{"formula": "tetragonal Al₂Ru₂CaB", "sg": "P4/mmm, no. 123", "xc": "DFT (r2SCAN)", "abs. cross section per particle volume (small sphere in water, 400–700 nm) [μm²/μm³]": 17, "abs. cross section per particle volume (small sphere in water, 700–1350 nm) [μm²/μm³]": 9.9}
{"formula": "Y3Ni8Ga", "sg": "R3m", "xc": "DFT (r2SCAN)", "abs. cross section per particle volume (small sphere in water, 400–700 nm) [μm²/μm³]": 16, "abs. cross section per particle volume (small sphere in water, 700–1350 nm) [μm²/μm³]": 4.5}
{"formula": "monoclinic SnGaIn₄", "sg": "C2/m, no. 12", "xc": "DFT (r2SCAN)", "abs. cross section per particle volume (small sphere in water, 400–700 nm) [μm²/μm³]": 6.2, "abs. cross section per particle volume (small sphere in water, 700–1350 nm) [μm²/μm³]": 1.9}
{"formula": "monoclinic Zn₂Au₅Sr₄", "sg": "P2/m, no. 10", "xc": "DFT (r2SCAN)", "abs. cross section per particle volume (small sphere in water, 400–700 nm) [μm²/μm³]": 26, "abs. cross section per particle volume (small sphere in water, 700–1350 nm) [μm²/μm³]": 9.7}
{"formula": "orthorhombic In₄PdBa", "sg": "Pmma, no. 51", "xc": "DFT (r2SCAN)", "abs. cross section per particle volume (small sphere in water, 400–700 nm) [μm²/μm³]": 14, "abs. cross section per particle volume (small sphere in water, 700–1350 nm) [μm²/μm³]": 4.0}
{"formula": "RuIr3Ga4", "sg": "Pmmm", "xc": "DFT (r2SCAN)", "abs. cross section per particle volume (small sphere in water, 400–700 nm) [μm²/μm³]": 15, "abs. cross section per particle volume (small sphere in water, 700–1350 nm) [μm²/μm³]": 8.0}
{"formula": "tetragonal Cu₄Sc₂As₅", "sg": "I4/mmm, no. 139", "xc": "DFT (r2SCAN)", "abs. cross section per particle volume (small sphere in water, 400–700 nm) [μm²/μm³]": 17, "abs. cross section per particle volume (small sphere in water, 700–1350 nm) [μm²/μm³]": 5.5}
{"formula": "hexagonal InPd₂Ca", "sg": "P6₃/mmc, no. 194", "xc": "DFT (r2SCAN)", "abs. cross section per particle volume (small sphere in water, 400–700 nm) [μm²/μm³]": 32, "abs. cross section per particle volume (small sphere in water, 700–1350 nm) [μm²/μm³]": 5.4}